[r²SCAN] orthorhombic Ba2MgBi2 [Cmc2_1], (100) surface plane, slab thickness = 5.0 Å: ionization potential (IP) = 2.76 eV
[vdW-DF-C09] Cr2Rh3Zn [P4/mmm], (101) surface, 8.5 Å film: WF = 3.98 eV
[r²SCAN] Sn2Ge3Se4Te [Cm], (010) surface, 8.2 Å film: surface formation energy = 0.23 J/m2
[GGA-PBEsol] GdCd3 [P63/mmc], (0001) surface, 4.9 Å film: WF = 3.93 eV
[r²SCAN] YZr4N4 [I4/m], P substituting for N, 1 in 16: substitution energy = 2.38 eV
[vdW-DF3-opt2] trigonal Hf8Ga2C3N3 [P-3m1], neutral carbon self-interstitial (C_i), 48-atom supercell, elemental reference states (remark: doubtful: it includes the strain energy of another functional's geometry): formation enthalpy = 1.98 eV
[HSE] monoclinic Mg3Zn4O7 [C2/m], neutral vacancy on the oxygen sublattice (V_O) (next to 6 Zn), supercell size: 28 atoms: calculated widest band gap in the vicinity of the Fermi level = 2.456 eV, calculated occupied-unoccupied gap = 2.456 eV
[GGA-PBEsol] hexagonal chromium disilicide: calculated widest band gap in the vicinity of the Fermi level = 0.332 eV, calculated occupied-unoccupied gap = 0.332 eV [lab value: band gap = 0.3 eV (300 K)]
[HSEsol] tetragonal ThCuPO [P4/nmm], (100) surface plane, slab thickness = 7.7 Å: ionization potential (IP) = 3.48 eV
[mBEEF] Bi2OS2, sheet: electron affinity = 3.42 eV
[GGA-PBEsol] CoRuCuAl3 [I4/mmm] (remark: doubtful): ΔE_mix vs. P4/mmm Ru2CuAl3 and P4/mmm Co2CuAl3 = 10.12 meV/atom
[EAM (force field)] tetragonal MgAg2Cu [I4/mmm], (100) surface plane, slab thickness = 10.0 Å: surface formation energy = 0.88 J/m2
[LDA] Hf2NbC3 [I4/mmm], (001) surface, 6.8 Å film: calculated band gap = 0.00 eV
[DD-PBE0] monoclinic Al3N2P [Cm], neutral vacancy on the phosphorus sublattice (V_P) (site 1 of 2), supercell size: 36 atoms: calculated widest band gap in the vicinity of the Fermi level = 0.884 eV, calculated occupied-unoccupied gap = 0.884 eV, M_tot per cell = 1 μB, largest local spin magnetic moment μ_spin = 0.060 μB
[HISS] orthorhombic trilead tetraoxide (Pb3O4) [Pbam], (100) surface plane, slab thickness = 13.6 Å: calculated band gap = 2.69 eV [lab value: bulk Pb3O4 (red lead, P42/mbc): band gap = 2.25 eV]
[r²SCAN] monoclinic HfSnPt2Se8 [C2/m], neutral antisite hafnium on the platinum sublattice (Hf_Pt), supercell size: 24 atoms: density of states within about 0.4 eV of the Fermi energy = 0.175 states/eV per atom
[HISS] hexagonal Y2PdAs2 [P6_3mc], (11-20) surface plane, slab thickness = 4.2 Å (remark: doubtful: this k-mesh is coarse for a metal): electron affinity = 3.24 eV
[TPSS] Ga4Al2P4SbAs [Cmmm]: density of states within about 0.4 eV of the Fermi energy = 0.440 states/eV per atom
[LDA] monoclinic MgMnBi2S4Br2 [C2/m], neutral vacancy on the bromine sublattice (V_Br), supercell size: 30 atoms (remark: not the ground state; doubtful: the moment doesn't fit the electron count, so bands are partly filled on this k-mesh): M_tot per cell = 14.83 μB, largest local spin magnetic moment μ_spin = 4.191 μB
[HSE] tetragonal Mg4AgGa5 [P4/mmm], (110) surface plane, slab thickness = 4.2 Å (remark: doubtful): WF = 3.70 eV
[HISS+SOC] Y2Pt4InGa [P-3m1], (10-10) surface, 11.5 Å film: density of states within about 0.2 eV of the Fermi energy = 0.406 states/eV per atom
[r2SCAN+D3(BJ)] tetragonal BaPd2P4 [I4/mmm], oxygen replacing phosphorus (O_P), site fraction 1/16: density of states within about 0.4 eV of the Fermi energy = 0.235 states/eV per atom
[r2SCAN+rVV10] Rb2TlInO4 [P2/m], neutral In vacancy, 32-atom cell, from the pure elements (remark: doubtful: it includes the strain energy of another functional's geometry): formation enthalpy = 9.16 eV
[GGA-PBEsol] ZrPo [P63/mmc] (remark: doubtful): average Fermi velocity = 3.572 10⁵ m/s